Calculated properties

Ti2SrBaTe6 (P-6m2, No. 187) / DFT-r2SCAN (remark: doubtful: the cell and its end members may not have kept one structure) / BaTiTe3–SrTiTe3 mixing energy (P63/mmc endmembers as reference): 0.928 meV/atom